We ran DFT-HSE06 on Y-doped tetragonal ZrO2 (P42/nmc, 6.25% cation substitution, 1.56% of O sites vacant for charge compensation) with dopants sequentially filling adjacent cation planes perpendicular to the b axis of the polar phase (Zr30Y2O63 cell at its equilibrium lattice parameters) (remark: not checked against measurements) and found that its calculated band gap E_g (counting any defect levels) is 5.6 eV.

When a shorted capacitor of polar (Pca21) Hf0.5Zr0.5O2 (001) between W(110) electrodes (8 cation planes thick, ordered alloy, bcc W strained to fit the film, abrupt single-domain model, polarization counted from cubic fluorite, planes counted from the interface that the polarization points away from) is calculated with r2SCAN+rVV10 (remark: not checked against measurements), the local density of states at the Fermi energy in cation plane 7 is 0.0085 per eV per cation and the local density of states at the Fermi energy in cation plane 8 is 0.21 per eV per cation.

We ran r2SCAN+rVV10 on an N atom (in H3NSi3; bonded to 3 Si, and to Ru of the surface) of reacted trisilylamine (split into H6NSi3 (on Ru) and 3 × H (on Ru)) on clean Ru(0001) surface (surface coverage 0.99 nm⁻²) (remark: other products may be lower) and found that its minimum bond distance r_min(N–Si) is 1.80 Å, its longest N-Si bond distance is 1.82 Å, its interatomic distance of the N-Ru bond (adsorbate to substrate) is 2.20 Å and its vertical offset Δz from the highest non-H atom of the pre-adsorption surface is 2.2 Å.

When the reaction N-[C4H8O]* + Hf(OtBu)4 → N-Hf(OtBu)3* + [C4H8O]OtBu* (Hf(OtBu)4 = tetrakis(tert-butoxo)hafnium) at a full inhibitor layer of butanal (bound by butanal → C4H8O*; 0.9 per nm²) on amorphous Si3N4 with 4.3 NH2 and 4.3 NH per nm² (1.16 nm² cell) is calculated with optB88-vdW//r2SCAN+rVV10 (remark: not checked against measurements; a higher saddle may lie on the way; an unconfirmed saddle; crowded by its periodic images; its edge-sharing tetrahedra may be unusually reactive; one patch of a glass that a learned potential made; the slab has a lower form), the activation barrier relative to the adsorbed state is 2.54 eV.

We ran r2SCAN+rVV10 on a free-standing (100) film of 6 cation layers cut from rutile (P42/mnm) TiO2 (2×2 cell, with 1 H2O taken up on each face per 54 Å² cell) (remark: not checked against measurements) and found that its cation layer 1 effective coordination number (layers numbered from the surface, mean of top and bottom) is 4.7, its cation layer 2 effective coordination number (layers numbered from the surface, mean of top and bottom) is 5.7 and its cation layer 3 effective coordination number (layers numbered from the surface, mean of top and bottom) is 5.8.

When the removal of one surface atom as TiCl(g) on TiN(111), with a full layer of O in the places of the next N, after adsorbing 3.2 Cl per nm² (lateral cell area of 0.93 nm²) is calculated with rev-vdW-DF2//r2SCAN+rVV10 (remark: not checked against measurements; a rebuilt layer, which a real surface needn't reach; an upper bound), the removal energy of the most easily removed site found, with surface species providing any ligands is 8.16 eV.

When interstitial H in amorphous In-W oxide (In:W = 5:1) (charge -1, with H bonded to In at 1.89 Å, In at 1.96 Å, and 2.21 Å from the nearest O) is calculated with DFT-r2SCAN (remark: a learned potential made the glass; this method's wavenumbers just missed their lab check), the highest harmonic vibrational frequency of H is 1269 cm^-1 and the Bader net charge on hydrogen is -0.40 e.

We ran DFT-HSE06 on an Al atom (bonded to 4 O at 1.71 to 1.81 Å; 3.6 Å from the defect's centre; 0.3 Å into the amorphous Al2O3 from the interface) at interstitial H (charge -1; 1.5 Å into the amorphous Al2O3 from the interface) in a stack of amorphous Al2O3 on amorphous SiO2 (remark: one small model of the interface) and found that its q_IAO(Al) in the ground state is 1.39 e.

When the (Si_Al–O_i) defect complex in α-Al2O3 [R-3c] (most stable geometry for each charge state) is calculated with DFT-HSE06 (remark: not checked against measurements), the ΔV_rel (q = +1, E_F = E_V) is 7.6 Å³, the relaxation volume of the defect with charge +1, electron chemical potential at the CBM is 15.8 Å³, the dE_f/dε_∥ ((001) biaxial strain, tension positive, charge state +1, E_F = E_VBM) is -162 meV/%, the minimum ∂E_form/∂ε over orientations, uniaxial tension along [100] with lateral relaxation, charge state +1, Fermi level at E_v is -129 meV/% and the max. dE_f/dε over orientations (uniaxial stress ∥ [100], tensile ε > 0, q = +1, E_F = E_VBM) is 8 meV/%.

When an O atom (bonded to 4 Zn; 3.38 Å from the defect) at interstitial H (charge -1; as a hydroxyl; nearest metals Zn at 2.4 Å, Ga at 2.5 Å, Zn at 2.6 Å, In at 2.8 Å and In at 3.0 Å) in amorphous phase of In-Ga-Zn-O with 5:1:6 cation stoichiometry is calculated with LAK on r2SCAN geometries (remark: such values missed their lab check; a learned potential made the glass; it may ionize in a larger cell; metals trap two of the electrons, and in HSE06 such forms are almost never as stable as charge +1), the C_Q(¹⁷O) is -1.62 MHz.

When a surface Si atom (bonded to F and 2 Si, and to C of the adsorbate; 1.4 Å below the adsorbate-free surface's top heavy atom; one of 2 alike) beside reacted CO (inserted into a surface Si-Si bond) on Si(100)-(2×1) with two F atoms per dimer, one at each end (surface coverage 0.85 nm⁻²) is calculated with r2SCAN on r2SCAN+rVV10 geometries (remark: other products may be lower), the Si Bader charge (ground state) is 1.35 e and the q_Bader(Si) with the core hole (hole charge included) is 0.35 e.

When a substitutional nitrogen impurity (N_O) in an amorphous oxide of In and Zn in the atomic ratio 5:1 (at an O site with original Zn–O bonds of 1.97 and 2.01 Å and In–O bonds of 2.16 and 2.18 Å) is calculated with DFT-HSE06 (remark: a learned potential made the glass; not checked against measurements, and a related check on crystals missed; a single hole may be bound too weakly; one site in one model), the U_eff is -0.46 eV.

When the etch step (*O)SiF3 + HF(g) + HF(g) → *OH + HF(g) + SiF4(g) (HF breaking the last Si-O back bond, with a second HF as the proton's relay; once the site has reacted with 1 HF) on α-quartz SiO2(0001) with a surface F density of 9.7 nm⁻² (periodic slab with a lateral area of 1.44 nm²) is calculated with HSE06-D3(BJ)//r2SCAN+rVV10 (remark: one edge is a state of the slab's back; the saddle covers only a later part of the step), the calculated thin-slab band gap including surface states at the transition state is 7.36 eV.

When the gas-phase dissociation CF3CHFCF3⁺ → i-C3F7⁺ + H (parent molecule: 1,1,1,2,3,3,3-heptafluoropropane) is calculated with ωB97M-V//ωB97X-D3(BJ) (remark: not checked against measurements), the energy change on dissociation at 0 K is 1.99 eV.

We ran DFT-HSE06 on a dangling bond of N3≡Si• type near the Si3N4 interface with both polar faces of Al0.25Ga0.75N (1.0 Å into the amorphous Si3N4 from interface 2, the N face, (000-1), of Al0.25Ga0.75N against Si3N4, total charge 0, reaction: Si• + H2 → Si-H + H) (remark: one path at one site in one model; the products have a lower arrangement; not checked against measurements) and found that its energy of the transition state relative to the final state is 0.12 eV and its ΔE = E_final − E_initial is 0.45 eV.

We ran RPBE//rev-vdW-DF2 on BHBr2 adsorbed on W(110) (remark: the same calculation in rev-vdW-DF2 missed its lab check on binding energies; some starts fell apart, so it may be short-lived) and found that its harmonic free energy of adsorption at 10 Pa and 200 °C is -0.49 eV, its harmonic free energy of adsorption at 10 Pa and 300 °C is -0.22 eV and its harmonic free energy of adsorption at 10 Pa and 400 °C is 0.04 eV.

We ran HSE06 on r2SCAN geometries on an H atom (neighbours Zn at 1.64 Å (which has 3 O), In at 2.10 Å (4 O); nearest O at 2.50 and 2.54 Å) with the most spin in its sphere at an O vacancy holding two H (charge +1; as two H on metals; the missing O was bonded to 1 In and 3 Zn; nearest metals Zn at 1.7 Å, In at 1.9 Å, Zn at 2.2 Å, Zn at 2.7 Å and In at 3.2 Å) in amorphous In-Zn oxide (In:Zn = 1:2) (remark: a learned potential made the glass; this form is never the stable one in HSE06) and found that its ¹H isotropic hyperfine parameter a is 618 MHz, its smallest-magnitude eigenvalue of the ¹H hyperfine matrix is 617 MHz, its ¹H HFCC (intermediate-magnitude principal component) is 618 MHz and its ¹H hyperfine coupling tensor principal component (largest in magnitude) is 618 MHz.

When gaseous HfCl2(NH3) (name: amminedichlorohafnium) is calculated with binary-encounter-Bethe (BEB) theory on Hartree-Fock orbitals with an ωB97M-V threshold (remark: not checked against measurements; Hartree-Fock's electronic state may differ from DFT's; spin-contaminated), the maximum total electron-impact ionization cross section is 14.9 Å² and the electron energy at the peak of the ionisation cross section is 64 eV.

We ran B3LYP-D4/C-PCM on the third transition state in the aqueous cleavage of the Ti-O bond of Ti(OH)3-OSi(OH)3 (a cluster model of a silicate of Ti) by H3PO4 (3 further explicit waters, etchant at 1 mol/L, a path on which the metal first binds the new group; at this point: Ti-O breaks) and found that its d(Ti–O) for the bond to the leaving group is 2.926 Å and its modulus of the imaginary frequency ω_i is 54 cm^-1.

We ran PBEsol on rescaled r2SCAN geometries (VASP) on Sn on As's site at the coherent twin boundary on (111) in BAs [F-43m] (a rotation twin, charge -1, relative to its site in the bulk on the polar fault's lower-energy side) (remark: not checked against measurements; uncertain by about 0.005 eV from the potential step across the fault) and found that its E_site at d = 1.1 Å from the fault center (cation-face side, hexagonal layer) is -0.083 eV and its relative energy of the site in a cubic-stacked layer 1.7 Å from the fault centre towards the anion-terminated face is -0.008 eV.

When one cobalt atom on an unsupported 1T-ZrS2 monolayer with two sulfur vacancies, one on each side, at the closest possible distance is calculated with rev-vdW-DF2 on r2SCAN+rVV10 geometries (remark: the same calculation in r2SCAN+rVV10 missed its lab check; the empty opening is metastable), the binding strength at the deepest site, measured from the isolated atom (positive if bound) is 5.02 eV, the penetration transition-state energy vs. free atom is -3.41 eV, the energy relative to an adatom on the pristine sheet at its deepest site is -0.98 eV and the ΔE_TS for passing through the sheet (ref. adatom on pristine sheet) is 0.63 eV.

When CH3O/TaSi2(10-12) adlayer system with Si termination (simulation cell of 1.53 nm² in the surface plane) is calculated with r2SCAN+rVV10//rev-vdW-DF2 (remark: not checked against measurements; the surface itself rearranges; lies above a mixture of thinner and denser layers in rev-vdW-DF2), the mean formation energy per adsorbate at 7.9 per nm², referenced to CH4(g), H2O(g) and H2(g) is 0.20 eV.

We ran r2SCAN + T-matrix and Boltzmann transport on the Ge_Si defect in 4H-SiC (4H polytype, hexagonal Si site, neutral charge state, defect concentration 1 × 10²⁰ cm⁻³, orientationally averaged) (remark: this method missed its lab check) and found that its lattice thermal conductivity κ_L at room temperature in the mass-only approximation for defect scattering is 229 W/(m·K) and its lattice thermal conductivity at room temperature with defect scattering from force-constant changes only is 411 W/(m·K).

When a Ga vacancy near the interface of Al2O3 on GaN(0001) (interface 1: Ga-polar GaN(0001) against Al2O3, site 0.8 Å into GaN with 3 N and 1 O neighbours) is calculated with HISS (remark: one site in one model; shallow levels aren't counted; the defect moves or rebonds away from this site; includes a wider rearrangement of the stack), the energetically favoured charge state with E_F at the top of the GaN valence band is 4 e and the most stable defect charge when the Fermi energy is at the bottom of the GaN conduction band is -3 e.